DFT results

When SrMg2Bi2 (space group I4/mmm) is calculated with PBEsol, the lowest optical phonon at the zone centre (negative if imaginary) is 56.69 cm⁻¹. We ran r²SCAN on Ba3MoO6 (space group R-3) and found that its lowest optical phonon at the zone centre (negative if imaginary) is 60.68 cm⁻¹. We ran rVV10 on rhombohedral Bi2Se3 (space group R-3m) (+2.4% uniaxial strain along [11-20], other dimensions held) and found that its lowest optical phonon at the zone centre (negative if imaginary) is 36.69 cm⁻¹. We ran r²SCAN on calcium tungsten oxide (Ca3WO6) (space group C2/m) (-3% [100] uniaxial strain) and found that its lowest optical phonon at the zone centre (negative if imaginary) is 15.70 cm⁻¹, its mean electronic relative permittivity is 4.061 and its long-wavelength refractive index (mean over directions) is 2.015. We ran PET-MAD-S 1.6 (machine-learned potential) on Nb2TiMo (space group C2/m) and found that its lowest optical phonon at the zone centre (negative if imaginary) is 114.7 cm⁻¹. We ran r²SCAN on magnesium cobalt germanide (MgCoGe) (space group P4/nmm) (+1.5% biaxial strain in (001), no Poisson relaxation) and found that its lowest optical phonon at the zone centre (negative if imaginary) is 144.0 cm⁻¹. When Ag4TiS4 (space group I-42m) is calculated with PBEsol, the lowest optical phonon at the zone centre (negative if imaginary) is 17.71 cm⁻¹, the mean electronic relative permittivity is 8.262 and the long-wavelength refractive index (mean over directions) is 2.874. We ran PET-OMAD-S+D3(BJ) (machine-learned potential) on sodium zinc tin sulfide (Na2ZnSnS4) (space group I-42m) and found that its lowest optical phonon at the zone centre (negative if imaginary) is 61.55 cm⁻¹.